Computed values

According to binary-encounter-Bethe (BEB) theory on G0W0 levels//ωB97X-D3(BJ), gaseous RuCpEt(CO) (name: carbonyl(cyclopentadienyl)(ethyl)ruthenium) (remark: not checked against measurements) has a total electron-impact ionization cross section at 8 eV of 0.126 Å², a total electron-impact ionization cross section at 10 eV of 1.25 Å², a total electron-impact ionization cross section at 12 eV of 2.90 Å², a total electron-impact ionization cross section at 15 eV of 5.80 Å², a total electron-impact ionization cross section at 20 eV of 11.7 Å² and a total electron-impact ionization cross section at 30 eV of 20.2 Å².
According to binary-encounter-Bethe (BEB) theory on G0W0 levels//ωB97X-D3(BJ), gaseous BMe2(PH3) (name: dimethyl(phosphine)boron) (remark: not checked against measurements) has a total electron-impact ionization cross section at 8 eV of 0.511 Å², a total electron-impact ionization cross section at 10 eV of 0.995 Å², a total electron-impact ionization cross section at 12 eV of 1.57 Å², a total electron-impact ionization cross section at 15 eV of 3.11 Å², a total electron-impact ionization cross section at 20 eV of 6.61 Å² and a total electron-impact ionization cross section at 30 eV of 11.2 Å².
At the binary-encounter-Bethe (BEB) theory on G0W0 levels//ωB97X-D3(BJ) level, gaseous MoCp2(OMe) (name: bis(cyclopentadienyl)(methoxo)molybdenum) (remark: not checked against measurements) shows a total electron-impact ionization cross section at 8 eV of 0.845 Å², a total electron-impact ionization cross section at 10 eV of 2.32 Å², a total electron-impact ionization cross section at 12 eV of 4.62 Å², a total electron-impact ionization cross section at 15 eV of 8.71 Å², a total electron-impact ionization cross section at 20 eV of 16.3 Å² and a total electron-impact ionization cross section at 30 eV of 27.1 Å².
According to binary-encounter-Bethe (BEB) theory on G0W0 levels//ωB97X-D3(BJ), gaseous InMe(SH) (name: methyl(sulfanyl)indium) (remark: not checked against measurements) has a total electron-impact ionization cross section at 8 eV of 0.0631 Å², a total electron-impact ionization cross section at 10 eV of 0.538 Å², a total electron-impact ionization cross section at 12 eV of 1.54 Å², a total electron-impact ionization cross section at 15 eV of 3.29 Å², a total electron-impact ionization cross section at 20 eV of 6.13 Å² and a total electron-impact ionization cross section at 30 eV of 9.66 Å².
At the binary-encounter-Bethe (BEB) theory on G0W0 levels//ωB97X-D3(BJ) level, gaseous Si(OMe) (name: methoxosilicon) (remark: not checked against measurements) shows a total electron-impact ionization cross section at 8 eV of 0.285 Å², a total electron-impact ionization cross section at 10 eV of 0.754 Å², a total electron-impact ionization cross section at 12 eV of 1.22 Å², a total electron-impact ionization cross section at 15 eV of 2.26 Å², a total electron-impact ionization cross section at 20 eV of 4.03 Å² and a total electron-impact ionization cross section at 30 eV of 6.46 Å².
According to binary-encounter-Bethe (BEB) theory on G0W0 levels//ωB97X-D3(BJ), gaseous SiEt(NMe2)3 (name: tris(dimethylamino)(ethyl)silane) (remark: not checked against measurements) has a total electron-impact ionization cross section at 8 eV of 0.0173 Å², a total electron-impact ionization cross section at 10 eV of 0.848 Å², a total electron-impact ionization cross section at 12 eV of 1.99 Å², a total electron-impact ionization cross section at 15 eV of 5.32 Å², a total electron-impact ionization cross section at 20 eV of 13.3 Å² and a total electron-impact ionization cross section at 30 eV of 24.8 Å².
At the binary-encounter-Bethe (BEB) theory on Hartree-Fock orbitals with an ωB97M-V threshold level, gaseous CoCp(C2Me2) (name: (2-butyne)(cyclopentadienyl)cobalt) (remark: not checked against measurements; its ionization threshold is unsure; a ground state's spin is unsure) shows a total electron-impact ionization cross section at 8 eV of 0.0891 Å², a total electron-impact ionization cross section at 10 eV of 0.837 Å², a total electron-impact ionization cross section at 12 eV of 2.16 Å², a total electron-impact ionization cross section at 15 eV of 4.10 Å², a total electron-impact ionization cross section at 20 eV of 8.64 Å² and a total electron-impact ionization cross section at 30 eV of 15.6 Å².
At the binary-encounter-Bethe (BEB) theory on G0W0 levels//ωB97X-D3(BJ) level, gaseous RuH(PF3)2 (name: hydridobis(trifluorophosphine)ruthenium) (remark: not checked against measurements) shows a total electron-impact ionization cross section at 8 eV of 0.0297 Å², a total electron-impact ionization cross section at 10 eV of 0.321 Å², a total electron-impact ionization cross section at 12 eV of 1.07 Å², a total electron-impact ionization cross section at 15 eV of 2.45 Å², a total electron-impact ionization cross section at 20 eV of 5.44 Å² and a total electron-impact ionization cross section at 30 eV of 11.0 Å².